Relaxed structures from a DFT study of interstitial Al at the Si core of the basal 30° Shockley partial in SiC (P63mc)

They can include metastable forms and reference structures, such as a clean host or a free molecule. Learned potentials proposed many of the starting structures, and made any amorphous part.

The defect in the dipole's cell (AlC448Si448, charge +1), relaxed in r2SCAN:
897
Lattice="19.1785 -20.1684 -0.681 18.2296 20.1684 0.7312 0 0 12.3107" pbc="T T T"
Si 11.866 0.265 0.043
Si 20.808 -2.198 0.124
C 15.39 -0.329 0.079
C 17.269 -17.958 0.196
Si 20.836 -17.332 0.201
C 20.897 -5.35 0.243
Si 19.102 -4.727 0.228
C 19.046 -2.831 0.152
C 24.348 -2.843 0.178
Si 15.486 -2.218 0.188
C 15.55 -15.437 0.282
C 20.886 -15.442 0.253
Si 19.113 -14.809 0.262
C 19.14 -12.913 0.292
C 24.501 -12.927 0.322
Si 15.585 -12.288 0.321
Si 20.926 -12.29 0.296
C 15.593 -10.404 0.323
C 20.932 -10.397 0.308
Si 17.369 -9.772 0.303
Si 22.714 -9.764 0.333
C 17.362 -7.879 0.285
C 22.707 -7.86 0.328
Si 15.583 -7.26 0.297
Si 20.919 -7.244 0.289
C 15.562 -5.375 0.269
Si 13.781 -4.754 0.308
Si 24.448 -4.72 0.291
C 13.739 -2.862 0.272
Si 10.249 -2.317 0.335
C 13.804 -12.906 0.355
C 10.258 -10.387 0.418
C 26.289 -10.408 0.4
Si 12.038 -9.771 0.37
C 12.035 -7.891 0.352
Si 10.255 -7.282 0.413
Si 26.287 -7.227 0.433
C 10.251 -5.411 0.418
C 26.286 -5.314 0.427
Si 28.074 -9.78 0.47
C 28.075 -7.869 0.505
Si 8.481 -4.782 0.494
C 8.487 -2.904 0.535
C 31.714 -5.377 0.631
Si 29.945 -4.753 0.605
Al 26.215 -2.463 0.563
Si 8.667 0.249 0.593
C 3.225 -2.843 0.672
Si 5.002 -2.219 0.654
C 30.088 -2.851 0.756
Si 31.841 -2.212 0.76
C 5.074 -0.326 0.752
C 31.884 -0.309 0.848
Si 3.327 0.314 0.783
Si 35.427 0.32 0.847
Si 30.152 0.324 0.944
C 3.425 2.204 0.879
Si 7.05 2.787 0.942
C 8.847 2.115 0.991
C 30.193 2.223 1.014
Si 33.741 2.844 0.961
C 7.089 4.685 1.002
Si 5.303 5.337 0.971
Si 28.488 2.994 1.131
C 28.491 4.837 1.146
Si 10.697 5.294 1.126
Si 32.017 5.373 1.06
C 10.691 7.208 1.133
Si 7.112 7.856 1.051
Si 26.707 5.432 1.215
C 26.709 7.304 1.214
Si 12.475 7.844 1.213
Si 28.489 7.911 1.158
C 12.473 9.742 1.229
Si 24.927 10.406 1.218
C 24.932 12.285 1.218
C 25.011 2.221 1.256
Si 23.221 2.861 1.334
C 12.496 4.682 1.259
C 17.862 4.727 1.348
C 23.186 4.75 1.297
Si 16.074 5.349 1.323
Si 21.402 5.375 1.325
C 16.053 7.244 1.284
C 21.386 7.266 1.299
Si 17.828 7.876 1.301
Si 23.153 7.904 1.271
C 17.822 9.764 1.293
C 23.151 9.781 1.258
Si 14.258 10.379 1.27
Si 19.6 10.401 1.29
C 14.272 12.278 1.296
C 19.611 12.293 1.301
Si 12.496 12.898 1.27
Si 17.837 12.913 1.314
Si 23.162 12.913 1.267
C 17.865 14.803 1.35
C 23.179 14.794 1.301
Si 21.416 15.433 1.341
Si 25.082 0.309 1.366
C 14.336 2.189 1.415
C 19.7 2.219 1.405
Si 12.52 2.785 1.351
Si 17.91 2.84 1.412
Si 16.098 15.433 1.356
C 16.149 17.33 1.421
Si 17.936 17.963 1.43
C 23.348 -0.309 1.475
Si 19.795 0.324 1.512
C 18.006 19.859 1.504
C 18.052 -0.32 1.561
Si 14.445 0.299 1.593
C 19.93 -17.959 1.726
Si 18.168 -17.329 1.744
C 16.389 -2.845 1.727
C 21.708 -2.824 1.699
Si 18.142 -2.208 1.678
Si 23.476 -2.203 1.675
C 12.659 -0.351 1.69
C 18.214 -15.44 1.795
Si 16.447 -14.806 1.822
Si 21.792 -14.815 1.802
C 21.818 -12.917 1.833
Si 18.252 -12.29 1.835
C 18.26 -10.402 1.841
Si 20.039 -9.768 1.843
C 14.695 -7.88 1.845
C 20.031 -7.871 1.829
Si 18.247 -7.253 1.817
C 18.224 -5.364 1.779
C 23.577 -5.349 1.839
Si 16.439 -4.738 1.789
Si 21.775 -4.722 1.782
Si 12.825 -2.233 1.804
C 16.47 -12.914 1.852
Si 12.926 -12.271 1.905
Si 23.606 -12.296 1.858
C 12.929 -10.396 1.9
C 23.609 -10.399 1.88
Si 14.704 -9.77 1.864
Si 25.394 -9.771 1.933
Si 12.915 -7.264 1.879
Si 23.596 -7.242 1.88
C 12.894 -5.379 1.863
Si 11.114 -4.756 1.94
C 11.066 -2.831 1.949
Si 9.366 -9.769 1.966
C 9.364 -7.895 1.956
C 25.387 -7.862 1.953
Si 7.592 -7.272 2.017
C 7.601 -5.398 2.043
Si 27.238 -4.715 2.006
Si 28.985 -7.258 2.065
C 29.013 -5.362 2.101
Si 5.842 -4.747 2.106
C 27.333 -2.831 2.089
Si 7.667 -2.257 2.118
Si 32.613 -4.737 2.195
C 5.879 -2.854 2.166
Si 2.356 -2.207 2.224
Si 29.103 -2.207 2.246
C 7.826 -0.366 2.196
C 32.691 -2.836 2.287
Si 34.469 -2.207 2.299
C 2.422 -0.312 2.3
Si 0.671 0.32 2.325
Si 6.026 0.288 2.281
C 34.528 -0.308 2.378
Si 32.773 0.329 2.418
Si 27.632 0.538 2.364
C 6.125 2.175 2.449
Si 4.344 2.82 2.435
C 29.266 -0.312 2.463
C 32.845 2.217 2.497
C 4.393 4.713 2.493
Si 9.779 2.726 2.621
Si 31.095 2.858 2.563
C 9.79 4.644 2.63
C 31.122 4.745 2.602
Si 8 5.307 2.566
C 8.008 7.219 2.595
C 27.619 2.364 2.682
Si 29.373 5.429 2.678
C 29.378 7.301 2.689
Si 9.794 7.842 2.663
C 9.792 9.747 2.696
C 25.816 9.783 2.748
Si 25.848 2.916 2.779
C 25.826 4.789 2.764
Si 13.393 5.326 2.8
Si 24.052 5.403 2.82
C 13.377 7.226 2.767
C 18.721 7.256 2.845
C 24.044 7.285 2.805
Si 15.155 7.862 2.813
Si 20.493 7.888 2.837
Si 25.817 7.913 2.759
C 15.15 9.754 2.814
C 20.488 9.772 2.825
Si 11.579 10.376 2.76
Si 16.931 10.391 2.832
Si 22.264 10.407 2.802
C 11.587 12.28 2.793
C 16.944 12.287 2.849
C 22.272 12.294 2.808
Si 15.168 12.906 2.844
Si 20.501 12.917 2.84
C 26.051 -0.283 2.931
C 11.605 2.135 2.894
C 22.353 2.23 2.89
Si 15.233 2.824 2.942
Si 20.569 2.852 2.926
C 15.188 4.713 2.863
C 20.525 4.738 2.875
Si 18.741 5.363 2.879
C 15.202 14.799 2.883
C 20.525 14.803 2.875
Si 18.76 15.435 2.898
Si 22.439 0.336 3.003
C 17.031 2.207 2.96
C 18.805 17.33 2.959
C 15.396 -0.334 3.122
C 20.693 -0.308 3.066
Si 17.138 0.312 3.073
C 19.038 -2.832 3.235
Si 20.797 -2.197 3.205
C 17.269 -17.957 3.275
Si 20.837 -17.332 3.277
C 20.887 -15.442 3.331
Si 19.113 -14.809 3.34
C 15.562 -5.376 3.343
C 20.891 -5.355 3.326
Si 19.099 -4.729 3.308
C 13.739 -2.867 3.328
C 24.461 -2.799 3.26
Si 15.485 -2.222 3.252
Si 11.788 0.255 3.292
C 15.551 -15.436 3.36
C 13.805 -12.905 3.433
C 19.14 -12.914 3.37
C 24.499 -12.925 3.4
Si 15.586 -12.288 3.397
Si 20.925 -12.291 3.373
C 15.593 -10.404 3.397
C 20.931 -10.399 3.386
Si 12.039 -9.771 3.446
Si 17.37 -9.772 3.38
Si 22.713 -9.768 3.413
C 12.035 -7.891 3.429
C 17.362 -7.879 3.361
C 22.703 -7.867 3.412
Si 15.583 -7.26 3.374
Si 20.916 -7.247 3.369
Si 13.782 -4.757 3.381
Si 24.484 -4.707 3.372
Si 26.266 -2.15 3.376
C 10.258 -10.384 3.496
C 26.289 -10.41 3.48
Si 28.074 -9.781 3.548
Si 10.255 -7.283 3.481
Si 26.286 -7.236 3.507
C 10.25 -5.414 3.489
C 26.286 -5.335 3.495
C 28.073 -7.87 3.583
Si 8.479 -4.788 3.583
C 8.475 -2.915 3.646
Si 10.228 -2.315 3.596
C 31.694 -5.361 3.706
Si 29.921 -4.718 3.675
C 3.226 -2.842 3.744
Si 5.004 -2.219 3.723
C 29.986 -2.817 3.776
Si 31.784 -2.197 3.821
C 5.084 -0.325 3.796
Si 3.331 0.313 3.84
Si 8.592 0.264 3.842
C 31.866 -0.297 3.946
Si 35.429 0.322 3.929
Si 30.112 0.351 4.013
C 3.427 2.203 3.954
Si 7.035 2.803 4.027
Si 33.742 2.846 4.042
Si 5.299 5.342 4.049
C 8.811 2.139 4.088
C 30.202 2.238 4.102
C 7.081 4.695 4.082
Si 32.019 5.374 4.138
Si 7.112 7.855 4.13
C 10.216 -0.506 4.159
Si 28.476 2.941 4.206
C 28.485 4.81 4.221
Si 10.698 5.294 4.201
C 10.692 7.208 4.21
Si 28.488 7.916 4.235
C 24.99 2.268 4.335
C 12.501 4.686 4.331
Si 26.712 5.43 4.286
C 26.71 7.304 4.287
Si 12.475 7.846 4.292
Si 23.152 7.905 4.346
C 12.471 9.746 4.308
C 23.151 9.782 4.334
Si 14.255 10.383 4.348
Si 24.928 10.407 4.295
C 24.932 12.286 4.294
Si 12.486 12.91 4.347
Si 23.163 12.913 4.342
Si 25.09 0.378 4.428
Si 12.534 2.795 4.423
Si 23.212 2.876 4.407
C 17.86 4.727 4.425
C 23.178 4.761 4.373
Si 16.071 5.348 4.401
Si 21.398 5.381 4.401
C 16.052 7.244 4.362
C 21.383 7.27 4.376
Si 17.827 7.877 4.378
C 17.821 9.765 4.371
Si 19.599 10.401 4.367
C 14.265 12.284 4.373
C 19.611 12.293 4.379
Si 17.837 12.913 4.393
C 17.866 14.803 4.43
C 23.18 14.795 4.374
Si 16.099 15.434 4.437
Si 21.417 15.434 4.417
C 23.347 -0.285 4.543
C 14.354 2.191 4.487
C 19.693 2.22 4.479
Si 17.905 2.839 4.488
C 16.157 17.33 4.507
Si 17.94 17.963 4.512
C 18.028 -0.318 4.637
Si 19.777 0.325 4.584
C 18.007 19.859 4.585
Si 23.493 -2.172 4.741
C 12.844 -0.366 4.746
Si 14.531 0.298 4.654
C 19.934 -17.959 4.804
Si 18.169 -17.329 4.822
C 16.373 -2.842 4.805
C 21.725 -2.818 4.76
Si 18.128 -2.207 4.754
C 18.214 -15.44 4.874
Si 16.446 -14.805 4.901
Si 21.789 -14.811 4.881
C 16.469 -12.913 4.93
C 21.816 -12.914 4.912
Si 18.251 -12.29 4.913
Si 23.606 -12.296 4.937
C 18.259 -10.402 4.919
Si 14.709 -9.776 4.942
Si 20.038 -9.769 4.921
C 14.706 -7.893 4.922
C 20.028 -7.872 4.909
Si 18.244 -7.253 4.896
C 12.928 -5.418 4.941
C 18.218 -5.364 4.857
C 23.581 -5.336 4.908
Si 16.432 -4.737 4.868
Si 21.78 -4.718 4.854
Si 12.871 -2.26 4.877
Si 12.925 -12.271 4.982
C 12.93 -10.395 4.978
C 23.609 -10.399 4.959
Si 9.367 -9.764 5.044
Si 25.393 -9.768 5.012
C 9.367 -7.886 5.035
C 25.387 -7.858 5.03
Si 12.932 -7.284 4.957
Si 23.597 -7.236 4.954
Si 11.155 -4.836 5.015
Si 27.193 -4.671 5.034
C 11.166 -3.007 5.018
C 27.21 -2.736 4.969
Si 7.591 -7.273 5.096
Si 28.971 -7.236 5.139
C 7.593 -5.402 5.123
C 28.982 -5.327 5.17
Si 5.833 -4.753 5.184
C 5.846 -2.867 5.246
Si 7.604 -2.249 5.2
Si 32.6 -4.729 5.267
C 32.658 -2.832 5.346
Si 2.364 -2.207 5.302
Si 29.037 -2.158 5.276
C 7.614 -0.356 5.297
Si 34.452 -2.204 5.369
C 2.441 -0.312 5.377
Si 0.68 0.319 5.402
Si 5.929 0.305 5.372
C 29.162 -0.264 5.515
C 34.529 -0.307 5.454
Si 32.777 0.329 5.486
C 6.1 2.189 5.529
Si 4.334 2.832 5.516
C 32.846 2.219 5.576
Si 31.096 2.865 5.635
C 4.387 4.721 5.572
Si 8.002 5.308 5.643
C 27.582 2.392 5.746
Si 9.798 2.74 5.689
C 9.796 4.652 5.707
C 31.123 4.751 5.682
Si 29.372 5.431 5.743
C 8.009 7.22 5.674
Si 9.795 7.844 5.742
Si 25.825 2.969 5.837
C 25.82 4.826 5.837
C 13.375 7.226 5.846
C 29.377 7.303 5.762
Si 25.817 7.916 5.834
C 9.791 9.75 5.775
C 25.818 9.787 5.824
Si 11.574 10.385 5.837
C 10.243 -0.515 5.897
C 15.187 4.712 5.944
Si 13.391 5.324 5.881
Si 24.044 5.42 5.894
C 18.719 7.259 5.922
C 24.04 7.297 5.882
Si 15.154 7.863 5.891
Si 20.49 7.892 5.913
C 15.148 9.756 5.892
C 20.488 9.776 5.902
Si 16.929 10.393 5.909
Si 22.264 10.409 5.879
C 11.576 12.295 5.87
C 16.94 12.289 5.927
C 22.274 12.296 5.885
Si 15.162 12.91 5.921
Si 20.502 12.918 5.917
C 25.931 -0.254 5.973
C 11.636 2.154 5.954
C 17.03 2.208 6.043
C 22.338 2.244 5.963
Si 15.229 2.823 6.023
Si 20.559 2.858 6.001
C 20.52 4.745 5.952
Si 18.738 5.366 5.955
C 15.192 14.804 5.959
C 20.527 14.804 5.953
Si 18.762 15.437 5.976
C 18.812 17.331 6.038
C 20.676 -0.307 6.131
Si 22.41 0.35 6.058
Si 27.581 0.571 6.083
C 15.389 -0.329 6.234
Si 11.866 0.265 6.199
Si 17.135 0.314 6.172
C 19.036 -2.833 6.303
C 24.419 -2.786 6.331
Si 15.484 -2.218 6.343
Si 20.791 -2.195 6.267
Si 26.191 -2.114 6.342
C 17.269 -17.957 6.353
Si 20.836 -17.331 6.357
C 15.55 -15.436 6.439
C 20.886 -15.441 6.409
Si 19.113 -14.808 6.418
C 19.14 -12.913 6.448
C 17.361 -7.879 6.441
Si 20.917 -7.244 6.446
C 15.56 -5.375 6.424
C 20.894 -5.352 6.4
Si 19.099 -4.729 6.382
Si 24.471 -4.694 6.447
C 13.738 -2.862 6.428
C 13.804 -12.905 6.512
C 24.502 -12.927 6.478
Si 15.585 -12.288 6.477
Si 20.925 -12.289 6.452
C 15.592 -10.404 6.478
C 20.932 -10.397 6.464
Si 12.039 -9.77 6.525
Si 17.369 -9.772 6.458
Si 22.714 -9.763 6.49
C 12.035 -7.89 6.508
C 22.706 -7.86 6.488
Si 15.582 -7.26 6.452
Si 13.78 -4.754 6.464
Si 10.25 -2.317 6.491
C 10.259 -10.385 6.573
C 26.29 -10.405 6.558
Si 28.073 -9.773 6.624
Si 10.255 -7.281 6.568
Si 26.285 -7.214 6.578
C 10.251 -5.411 6.574
C 26.279 -5.296 6.56
Si 8.481 -4.782 6.649
C 28.068 -7.857 6.658
Si 29.902 -4.702 6.738
C 8.488 -2.904 6.691
Si 8.667 0.249 6.748
C 31.68 -5.352 6.78
C 3.227 -2.843 6.829
C 29.942 -2.801 6.819
Si 5.003 -2.219 6.81
Si 31.763 -2.197 6.881
C 5.075 -0.326 6.908
Si 3.328 0.314 6.939
C 31.87 -0.298 7.008
Si 35.426 0.321 7.004
C 3.425 2.204 7.035
Si 30.131 0.344 7.066
C 8.847 2.115 7.147
Si 7.05 2.788 7.098
Si 33.74 2.845 7.119
Si 5.303 5.338 7.126
C 30.191 2.241 7.173
C 7.089 4.685 7.158
Si 32.017 5.374 7.217
Si 7.113 7.858 7.208
Si 28.475 2.992 7.266
C 28.487 4.841 7.294
Si 10.697 5.295 7.282
C 10.691 7.209 7.289
Si 28.488 7.915 7.312
Si 24.973 0.478 7.429
C 24.957 2.342 7.382
C 12.496 4.682 7.415
C 23.164 4.785 7.449
Si 26.707 5.442 7.363
C 16.052 7.246 7.439
C 26.708 7.312 7.367
Si 12.474 7.849 7.369
Si 23.149 7.909 7.425
C 12.468 9.751 7.384
C 17.821 9.766 7.448
C 23.15 9.785 7.412
Si 14.253 10.386 7.425
Si 19.599 10.403 7.444
Si 24.928 10.407 7.373
C 24.932 12.285 7.373
Si 12.479 12.918 7.423
Si 23.163 12.913 7.422
Si 12.521 2.785 7.507
Si 23.188 2.911 7.476
C 17.86 4.729 7.503
Si 16.072 5.35 7.478
Si 21.388 5.392 7.479
C 21.378 7.278 7.454
Si 17.826 7.878 7.456
C 14.259 12.289 7.45
C 19.61 12.295 7.455
Si 17.836 12.915 7.469
C 17.863 14.804 7.505
C 23.18 14.794 7.457
Si 16.095 15.435 7.511
Si 21.417 15.433 7.497
C 23.289 -0.268 7.612
C 14.338 2.19 7.571
C 19.697 2.223 7.559
Si 17.908 2.841 7.567
C 16.149 17.332 7.576
Si 17.936 17.964 7.586
C 18.047 -0.319 7.715
Si 14.447 0.299 7.749
Si 19.787 0.328 7.664
C 18.005 19.86 7.66
C 21.696 -2.815 7.83
Si 18.139 -2.208 7.832
Si 23.437 -2.156 7.793
C 12.66 -0.351 7.846
C 19.931 -17.958 7.882
Si 18.168 -17.328 7.899
C 18.223 -5.364 7.934
Si 16.438 -4.738 7.945
Si 21.776 -4.715 7.932
C 16.387 -2.845 7.882
C 18.214 -15.44 7.951
Si 16.446 -14.805 7.978
Si 21.793 -14.814 7.958
C 16.47 -12.914 8.008
C 21.819 -12.915 7.989
Si 18.252 -12.289 7.991
Si 23.607 -12.294 8.014
C 18.26 -10.401 7.997
C 23.612 -10.395 8.035
Si 14.704 -9.77 8.019
Si 20.038 -9.767 7.999
C 14.695 -7.88 8
C 20.029 -7.87 7.985
Si 12.914 -7.264 8.035
Si 18.246 -7.252 7.973
Si 23.598 -7.227 8.032
C 12.894 -5.378 8.019
C 23.583 -5.325 7.988
C 27.19 -2.698 7.967
Si 12.825 -2.233 7.96
Si 12.925 -12.271 8.061
C 12.929 -10.396 8.056
Si 9.366 -9.768 8.121
Si 25.396 -9.759 8.088
C 9.365 -7.895 8.112
C 25.391 -7.841 8.106
Si 11.114 -4.756 8.096
Si 27.181 -4.638 8.109
C 11.066 -2.831 8.104
Si 7.592 -7.271 8.173
Si 28.966 -7.226 8.215
C 7.601 -5.398 8.199
C 28.973 -5.309 8.243
Si 5.843 -4.747 8.261
Si 32.598 -4.731 8.339
C 5.879 -2.854 8.322
Si 7.667 -2.257 8.273
C 32.653 -2.831 8.409
Si 2.356 -2.207 8.379
Si 29.04 -2.162 8.354
Si 34.449 -2.204 8.439
C 7.826 -0.366 8.352
Si 6.026 0.289 8.436
Si 27.592 0.596 8.427
C 2.422 -0.312 8.455
C 34.521 -0.307 8.532
Si 0.671 0.32 8.48
C 29.227 -0.289 8.614
Si 32.764 0.328 8.566
C 6.125 2.176 8.605
Si 4.344 2.821 8.591
C 4.394 4.714 8.649
C 32.84 2.216 8.653
Si 31.089 2.858 8.713
Si 8 5.308 8.721
C 27.6 2.398 8.823
Si 9.779 2.727 8.777
C 9.79 4.645 8.785
C 31.119 4.746 8.761
Si 29.369 5.43 8.828
C 8.009 7.221 8.751
C 29.376 7.302 8.844
Si 9.794 7.846 8.818
C 25.889 -0.048 8.919
Si 25.829 2.959 8.914
C 25.82 4.82 8.917
C 13.377 7.228 8.92
Si 25.816 7.916 8.915
C 9.79 9.753 8.851
C 25.817 9.785 8.904
Si 11.572 10.388 8.915
C 11.573 12.3 8.948
C 11.605 2.135 9.049
C 22.346 2.252 9.046
C 15.189 4.713 9.019
C 20.519 4.746 9.031
Si 13.393 5.327 8.955
Si 18.737 5.367 9.035
Si 24.043 5.42 8.973
C 18.719 7.259 9
C 24.04 7.298 8.96
Si 15.155 7.864 8.968
Si 20.489 7.894 8.993
C 15.149 9.757 8.967
C 20.487 9.777 8.981
Si 16.93 10.393 8.986
Si 22.263 10.409 8.958
C 16.94 12.29 9.003
C 22.272 12.295 8.964
Si 15.163 12.911 8.997
Si 20.501 12.917 8.995
C 15.191 14.804 9.034
C 20.524 14.803 9.03
Si 26.006 -1.888 9.099
C 17.033 2.208 9.118
Si 15.234 2.824 9.098
Si 20.561 2.86 9.083
Si 18.759 15.436 9.053
C 18.805 17.33 9.113
C 20.682 -0.303 9.223
Si 17.141 0.313 9.232
Si 22.415 0.357 9.153
C 15.398 -0.333 9.279
C 17.268 -17.958 9.429
Si 20.837 -17.332 9.432
C 19.039 -2.83 9.386
C 24.382 -2.759 9.37
Si 15.487 -2.221 9.408
Si 20.796 -2.192 9.357
Si 11.789 0.255 9.447
C 15.55 -15.437 9.516
C 20.887 -15.441 9.486
Si 19.114 -14.809 9.495
C 19.14 -12.913 9.525
Si 20.926 -12.289 9.529
C 20.932 -10.398 9.541
Si 17.369 -9.772 9.535
C 17.362 -7.879 9.517
Si 15.583 -7.26 9.53
Si 20.917 -7.243 9.523
C 15.562 -5.375 9.499
C 20.893 -5.349 9.478
Si 13.782 -4.757 9.536
Si 19.099 -4.727 9.462
Si 24.488 -4.675 9.522
C 13.74 -2.866 9.485
C 13.804 -12.906 9.589
C 24.5 -12.923 9.555
Si 15.585 -12.288 9.553
C 15.592 -10.404 9.553
C 26.29 -10.404 9.634
Si 12.038 -9.771 9.601
Si 22.714 -9.764 9.566
C 12.035 -7.891 9.585
C 22.705 -7.862 9.561
Si 10.255 -7.283 9.636
C 10.25 -5.414 9.644
C 26.297 -5.269 9.65
C 10.258 -10.385 9.652
Si 28.073 -9.773 9.7
C 28.073 -7.857 9.737
Si 26.291 -7.204 9.658
Si 8.479 -4.788 9.738
Si 29.916 -4.731 9.815
C 8.475 -2.915 9.802
Si 10.229 -2.315 9.751
C 31.694 -5.364 9.856
C 3.226 -2.843 9.899
C 29.979 -2.828 9.897
Si 5.004 -2.219 9.878
Si 31.786 -2.201 9.954
C 5.084 -0.325 9.951
Si 3.331 0.313 9.995
Si 8.592 0.264 9.997
C 31.853 -0.302 10.099
Si 30.095 0.336 10.145
Si 35.427 0.32 10.08
C 3.428 2.203 10.109
C 8.811 2.139 10.243
Si 7.035 2.803 10.183
Si 33.74 2.845 10.194
C 7.081 4.695 10.237
Si 5.3 5.343 10.204
C 10.216 -0.506 10.314
C 30.191 2.224 10.258
Si 28.474 2.948 10.344
Si 32.017 5.373 10.294
Si 7.112 7.859 10.284
C 28.483 4.813 10.375
Si 10.698 5.295 10.356
Si 26.708 5.431 10.444
C 10.692 7.209 10.364
C 26.708 7.304 10.447
Si 12.475 7.847 10.444
Si 28.487 7.914 10.391
C 24.932 12.286 10.45
Si 25.035 0.47 10.523
C 24.979 2.326 10.489
C 12.501 4.687 10.485
C 23.171 4.777 10.529
C 16.052 7.244 10.517
C 21.38 7.275 10.531
Si 17.827 7.877 10.534
Si 23.15 7.908 10.504
C 12.471 9.747 10.458
C 17.821 9.765 10.526
C 23.151 9.784 10.491
Si 14.255 10.383 10.502
Si 19.599 10.402 10.523
Si 24.928 10.407 10.451
C 14.265 12.284 10.527
C 19.61 12.294 10.534
Si 12.486 12.909 10.502
Si 17.836 12.914 10.547
Si 23.163 12.913 10.498
C 23.179 14.795 10.53
C 14.354 2.191 10.643
C 19.697 2.221 10.64
Si 12.534 2.795 10.578
Si 17.907 2.839 10.647
Si 23.198 2.901 10.565
C 17.86 4.727 10.582
Si 16.072 5.348 10.557
Si 21.393 5.388 10.557
C 17.864 14.803 10.582
Si 16.095 15.434 10.587
Si 21.417 15.434 10.572
C 16.147 17.33 10.65
C 23.345 -0.268 10.703
Si 19.784 0.326 10.749
Si 17.935 17.963 10.662
C 18.006 19.859 10.738
C 18.034 -0.317 10.798
Si 14.532 0.298 10.811
C 21.723 -2.809 10.91
Si 18.135 -2.207 10.912
Si 23.492 -2.165 10.913
Si 27.084 -1.356 10.942
C 12.844 -0.366 10.902
C 19.933 -17.96 10.959
Si 18.169 -17.329 10.976
C 18.214 -15.44 11.028
Si 21.79 -14.81 11.036
C 18.221 -5.362 11.012
C 23.581 -5.335 11.047
Si 16.434 -4.736 11.024
Si 21.781 -4.71 11.007
C 16.378 -2.841 10.961
Si 12.871 -2.26 11.033
Si 16.447 -14.806 11.055
C 16.47 -12.913 11.085
C 21.817 -12.913 11.067
Si 12.925 -12.272 11.137
Si 18.252 -12.289 11.068
Si 23.607 -12.294 11.092
C 12.929 -10.396 11.133
C 18.259 -10.401 11.074
C 23.611 -10.395 11.112
Si 14.708 -9.776 11.097
Si 20.038 -9.767 11.076
C 14.706 -7.893 11.078
C 20.029 -7.87 11.062
Si 12.931 -7.284 11.113
Si 18.245 -7.252 11.051
Si 23.598 -7.233 11.101
C 12.928 -5.417 11.096
Si 9.367 -9.765 11.2
Si 25.396 -9.761 11.164
C 9.367 -7.887 11.19
C 25.392 -7.844 11.181
Si 11.155 -4.835 11.17
Si 27.258 -4.719 11.23
C 11.167 -3.007 11.173
Si 7.591 -7.273 11.252
Si 28.993 -7.261 11.297
C 7.593 -5.402 11.279
C 29.03 -5.376 11.33
Si 5.833 -4.753 11.339
Si 32.606 -4.739 11.419
C 5.846 -2.868 11.401
Si 7.604 -2.249 11.355
C 27.541 -2.943 11.523
C 32.664 -2.838 11.492
Si 29.253 -2.313 11.545
Si 2.362 -2.207 11.456
Si 34.457 -2.207 11.517
C 7.614 -0.356 11.452
C 2.44 -0.312 11.531
Si 5.929 0.305 11.527
C 29.117 -0.343 11.647
C 34.529 -0.31 11.606
Si 0.679 0.318 11.556
Si 32.778 0.327 11.633
C 6.1 2.189 11.685
C 32.844 2.215 11.728
Si 4.334 2.833 11.671
C 4.387 4.721 11.727
Si 9.798 2.74 11.844
Si 31.094 2.857 11.785
C 31.121 4.744 11.837
Si 8.002 5.309 11.798
C 8.009 7.22 11.828
C 27.602 2.411 11.903
C 9.796 4.652 11.862
Si 29.372 5.428 11.898
C 29.377 7.3 11.919
Si 9.795 7.844 11.895
C 9.792 9.75 11.928
C 26.002 -0.266 12.021
Si 25.831 2.95 12.011
C 25.82 4.809 12.005
Si 13.391 5.323 12.036
C 13.375 7.225 11.999
C 24.041 7.292 12.039
Si 15.155 7.861 12.046
Si 25.817 7.914 11.993
C 15.149 9.753 12.045
C 25.817 9.785 11.981
Si 11.581 10.375 11.993
Si 22.264 10.408 12.036
C 11.592 12.276 12.027
C 22.273 12.295 12.041
C 10.243 -0.515 12.053
C 11.636 2.154 12.109
C 22.353 2.239 12.127
C 15.187 4.712 12.099
C 20.525 4.741 12.109
Si 18.741 5.364 12.112
Si 24.046 5.413 12.054
C 18.721 7.257 12.078
Si 20.492 7.89 12.071
C 20.488 9.774 12.059
Si 16.931 10.391 12.064
C 16.942 12.287 12.081
Si 15.166 12.906 12.076
Si 20.502 12.918 12.073
C 15.197 14.799 12.112
C 20.526 14.804 12.107
Si 18.76 15.436 12.13
Si 22.44 0.346 12.232
C 17.03 2.208 12.199
Si 15.23 2.823 12.178
Si 20.568 2.855 12.162
C 18.807 17.331 12.19
C 20.699 -0.307 12.3
Si 17.137 0.313 12.329
Si 27.609 0.647 12.327
